Calculated properties

crystal & symmetry & functional & calculated minimum direct band gap [eV] \\
\hline
Cu2MgSiTe4 & I-42m & r2SCAN+rVV10 & 1.11 \\